Computed values

1. B1 NbC, +0.8% equibiaxial strain in (001): PET-MAD-S 1.6 (machine-learned potential) softest optical mode frequency at q = 0 (negative if unstable) 391.2 1/cm